Simulation summary

Al2PdSi2 in P-3m1, cell parameters taken from PdAl2Ge2; LDA; electronic DOS in a window of about ±0.2 eV centered on the Fermi energy: 0.347 states/eV per atom
Ta3WC2N2 in Cm, +1.2% biaxial strain in the (100) plane; PBEsol; electronic DOS in a window of about ±0.2 eV centered on the Fermi energy: 0.380 states/eV per atom; E_strained − E_unstrained: 7.814 meV per atom; average in-plane normal stress (+ tensile, − compressive): 9.425 GPa
HfN4Ti2Zr in Pmmm, +1.6% biaxial strain parallel to (010); PBE; electronic DOS in a window of about ±0.2 eV centered on the Fermi energy: 0.431 states/eV per atom; average in-plane normal stress (+ tensile, − compressive): 8.484 GPa
Al4N3Sb in Cm; r2SCAN; electronic DOS in a window of about ±0.2 eV centered on the Fermi energy: 0.234 states/eV per atom
A15 GaV3; WC; electronic DOS in a window of about ±0.2 eV centered on the Fermi energy: 1.671 states/eV per atom; degree of spin polarisation around E_F: -5.89 %; maximum local spin moment: 0.292 Bohr magnetons
B2 TiPt in Pm-3m; WC; electronic DOS in a window of about ±0.2 eV centered on the Fermi energy: 1.381 states/eV per atom; mean Fermi speed: 4.002 10⁵ m/s
Fe2PdPt in Cmmm, at 6 GPa; LDA (VWN); electronic DOS in a window of about ±0.2 eV centered on the Fermi energy: 0.667 states/eV per atom; mean Fermi speed: 4.201 10⁵ m/s; degree of spin polarisation around E_F: -37.70 %; maximum local spin moment: 2.791 Bohr magnetons
BiSb3Se2Te4 in Imm2, at 0.5 GPa; LDA; electronic DOS in a window of about ±0.2 eV centered on the Fermi energy: 0.582 states/eV per atom
TlO4F in F-43m; r2SCAN; electronic DOS in a window of about ±0.2 eV centered on the Fermi energy: 2.205 states/eV per atom
CFeO2Sr in P4/mmm, ε = -4.5% along [001], all other strain components zero; revTPSS; electronic DOS in a window of about ±0.2 eV centered on the Fermi energy: 0.323 states/eV per atom; degree of spin polarisation around E_F: -6.52 %; maximum local spin moment: 1.848 Bohr magnetons
CsCl-type LiAu in Pm-3m, +2% biaxial strain in the (111) plane; PW91; electronic DOS in a window of about ±0.2 eV centered on the Fermi energy: 0.229 states/eV per atom; mean Fermi speed: 11.14 10⁵ m/s; E_strained − E_unstrained: 4.340 meV per atom; average in-plane normal stress (+ tensile, − compressive): 2.243 GPa
MoReS4 in P-6m2; optB88-vdW; electronic DOS in a window of about ±0.2 eV centered on the Fermi energy: 0.652 states/eV per atom
Co3Pd in Pm-3m; PBEsol; electronic DOS in a window of about ±0.2 eV centered on the Fermi energy: 1.154 states/eV per atom; mean Fermi speed: 2.883 10⁵ m/s; degree of spin polarisation around E_F: -75.36 %; maximum local spin moment: 1.818 Bohr magnetons
CoGeNiSi in P2_1, +3.6% strain applied along the [010] axis; PBE; electronic DOS in a window of about ±0.2 eV centered on the Fermi energy: 0.498 states/eV per atom; E_strained − E_unstrained: 6.594 meV per atom; uniaxial stress (+ tensile, − compressive): 4.521 GPa
MoReSe4 in P-6m2, at 6 GPa; LDA; electronic DOS in a window of about ±0.2 eV centered on the Fermi energy: 0.489 states/eV per atom
Co3NiGeSi3 in R3, +2% biaxial strain in the (0001) plane; PBE; electronic DOS in a window of about ±0.2 eV centered on the Fermi energy: 0.395 states/eV per atom
C5MoTa4 in R-3m; PBE; electronic DOS in a window of about ±0.2 eV centered on the Fermi energy: 0.359 states/eV per atom
CHfNNb in R3m, -0.5% strain applied along the [0001] axis; PBE; electronic DOS in a window of about ±0.2 eV centered on the Fermi energy: 0.339 states/eV per atom; mean Fermi speed: 6.542 10⁵ m/s; E_strained − E_unstrained: 0.333 meV per atom; uniaxial stress (+ tensile, − compressive): -1.756 GPa
Mo2Nb in Fmmm; LAK; electronic DOS in a window of about ±0.2 eV centered on the Fermi energy: 0.474 states/eV per atom; mean Fermi speed: 8.411 10⁵ m/s
InGaSeTe in P3m1; r2SCAN; electronic DOS in a window of about ±0.2 eV centered on the Fermi energy: 0.279 states/eV per atom; mean Fermi speed: 6.757 10⁵ m/s
Bi2GaIn in P-4m2; LDA (remark: doubtful); electronic DOS in a window of about ±0.2 eV centered on the Fermi energy: 0.242 states/eV per atom
L12 Ga3Sc; LDA; electronic DOS in a window of about ±0.2 eV centered on the Fermi energy: 0.402 states/eV per atom
GePdPtSi in Pmc2_1, cell parameters taken from PtNiGeSi; PBE; electronic DOS in a window of about ±0.2 eV centered on the Fermi energy: 0.248 states/eV per atom
AgRu in P-6m2; LDA (remark: doubtful); electronic DOS in a window of about ±0.2 eV centered on the Fermi energy: 1.478 states/eV per atom; maximum local spin moment: 0.000 Bohr magnetons